Computed values

PBEsol on HSE06 geometries run on hafnon (hafnium(IV) silicate), Al incorporated on the Si sublattice paired with a missing O atom (Al_Si–v_O), charge 0, spin 1/2, about Cs symmetry, nucleus: Si with 4 O at 1.63 to 1.65 Å, 5.46 Å from the atom with the most spin finished: spin density integrated over the atom's Voronoi cell = 0.004 electrons
DD-PBE0 on HSE06 geometries run on 4H-SiC (P63mc), B on Si's site next to Mg on Si's site, 4H polytype, charge 0, spin 3/2, on the quasi-cubic site of Si and the quasi-cubic site of Si, about C1 symmetry, nucleus: Si with 4 C at 1.88 to 1.90 Å, 1.88 Å from the atom with the most spin (remark: the ground state is unsure) finished: spin density integrated over the atom's Voronoi cell = 0.008 electrons
PBEsol on HSE06 geometries run on monoclinic hafnium(IV) oxide, W incorporated on the Hf sublattice paired with Y incorporated on the Hf sublattice (W_Hf–Y_Hf), charge 0, spin 1/2, about C1 symmetry, nucleus: Hf with 7 O at 2.04 to 2.23 Å, 3.4 Å from the atom with the most spin finished: spin density integrated over the atom's Voronoi cell = 0.009 electrons
PBEsol on HSE06 geometries run on rutile tin(IV) oxide (P42/mnm, no. 136), N incorporated on the O sublattice paired with Sb incorporated on the Sn sublattice (N_O–Sb_Sn), charge +1, spin 1/2, about Cs symmetry, nucleus: Sn with 5 O at 2.04 to 2.13 Å and 1 N at 2.14 Å, 2.14 Å from the atom with the most spin finished: spin density integrated over the atom's Voronoi cell = -0.005 electrons
PBEsol on HSE06 geometries run on α-aluminum(III) oxide (R-3c, no. 167), Y incorporated on the Al sublattice paired with Zr incorporated on the Al sublattice (Y_Al–Zr_Al), charge 0, spin 1/2, about C3 symmetry, nucleus: Y with 6 O at 2.08 to 2.28 Å, part of the defect, 2.86 Å from the atom with the most spin finished: spin density integrated over the atom's Voronoi cell = 0.133 electrons
PBEsol on HSE06 geometries run on diamond cubic Si (Fd-3m), Au on Si's site next to In on Si's site, charge 0, spin 1, about C3v symmetry, nucleus: Si with 4 Si at 2.35 to 2.36 Å, 5.72 Å from the atom with the most spin, mean of 3 alike (remark: the ground state is unsure) finished: spin density integrated over the atom's Voronoi cell = 0.020 electrons
DD-PBE0 on HSE06 geometries run on ordered Hf0.5Zr0.5O2 (Pc, no. 7), La incorporated on the Zr sublattice paired with Ta incorporated on the Hf sublattice (La_Zr–Ta_Hf), polar orthorhombic phase, Hf and Zr in alternate (001) planes, charge -1, spin 1/2, about C1 symmetry, nucleus: La with 8 O at 2.25 to 2.93 Å, part of the defect, 3.74 Å from the atom with the most spin finished: spin density integrated over the atom's Voronoi cell = 0.001 electrons
HSE06 hybrid DFT run on ZB indium monophosphide, Pt incorporated on the In sublattice (Pt_In), charge +1, spin 1, about Cs symmetry, nucleus: In with 4 P at 2.55 to 2.60 Å, 4.13 Å from the atom with the most spin, mean of 2 alike (remark: the ground state is unsure) finished: spin density integrated over the atom's Voronoi cell = 0.024 electrons, Ns↑ − Ns↓ in the atom's PAW sphere = 0.004 electrons, p-orbital spin population in the atom's PAW sphere = 0.017 electrons, d-projected spin magnetization within the atom's PAW sphere = 0.007 electrons
HSE06 hybrid DFT run on alpha-quartz SiO2 (P3221), B on Si's site next to Hf on Si's site, charge 0, spin 1/2, about C1 symmetry, nucleus: Hf with 4 O at 1.90 to 2.03 Å, part of the defect, 2.03 Å from the atom with the most spin finished: spin density integrated over the atom's Voronoi cell = 0.004 electrons, p-orbital spin population in the atom's PAW sphere = 0.002 electrons, d-projected spin magnetization within the atom's PAW sphere = -0.001 electrons
DD-PBE0 on HSE06 geometries run on alpha-gallium mononitride, Cd incorporated on the Ga sublattice paired with In incorporated on the Ga sublattice (Cd_Ga–In_Ga), charge +1, spin 1, about C1 symmetry, nucleus: Cd with 4 N at 2.11 to 2.20 Å, part of the defect, 2.19 Å from the atom with the most spin finished: spin density integrated over the atom's Voronoi cell = 0.071 electrons
PBEsol on HSE06 geometries run on zincblende gallium monoarsenide (F-43m, no. 216), W in an interstitial position (W_i), charge +2, spin 1, about C3v symmetry, nucleus: Ga with 4 As at 2.44 to 2.50 Å, 4.69 Å from the atom with the most spin, mean of 3 alike finished: spin density integrated over the atom's Voronoi cell = 0.002 electrons
HSE06 hybrid DFT run on monoclinic gallium sesquioxide, Hf incorporated on the Ga sublattice paired with Li incorporated on the Ga sublattice (Hf_Ga–Li_Ga), charge +1, spin 1, on the Ga site with 4 O at a mean 1.84 Å and the Ga site with 6 O at a mean 2.00 Å, about C1 symmetry, nucleus: Hf with 6 O at 2.02 to 2.15 Å, part of the defect, 4.85 Å from the atom with the most spin finished: spin density integrated over the atom's Voronoi cell = 0.000 electrons
HSE06 hybrid DFT run on A-lanthanum sesquioxide, Sn incorporated on the La sublattice (Sn_La), charge 0, spin 1/2, about C3v symmetry, nucleus: Sn with 4 O at 2.09 to 2.10 Å, part of the defect and with the most spin (remark: this charge is never the stable one) finished: spin density integrated over the atom's Voronoi cell = 0.442 electrons, Ns↑ − Ns↓ in the atom's PAW sphere = 0.280 electrons, p-orbital spin population in the atom's PAW sphere = 0.090 electrons, d-projected spin magnetization within the atom's PAW sphere = 0.012 electrons, f-orbital spin population in the atom's PAW sphere = 0.009 electrons
DD-PBE0 on HSE06 geometries run on zinc-blende GaP (F-43m), Hf on Ga's site, charge 0, spin 1/2, about D2 symmetry, nucleus: Ga with 4 P at 2.35 to 2.36 Å, 3.9 Å from the atom with the most spin, mean of 4 alike, the higher in isotropic coupling's size of 2 such finished: spin density integrated over the atom's Voronoi cell = 0.012 electrons
HSE06 hybrid DFT run on monoclinic zirconium(IV) oxide (P21/c, no. 14), Cl incorporated on the O sublattice paired with F in an interstitial position (Cl_O–F_i), charge -1, spin 1/2, on the O site with 3 Zr at a mean 2.09 Å, about C1 symmetry, nucleus: Zr with 7 O at 2.04 to 2.35 Å and 1 Cl at 3.26 Å, 4.01 Å from the atom with the most spin finished: spin density integrated over the atom's Voronoi cell = 0.026 electrons, Ns↑ − Ns↓ in the atom's PAW sphere = 0.002 electrons, d-projected spin magnetization within the atom's PAW sphere = 0.019 electrons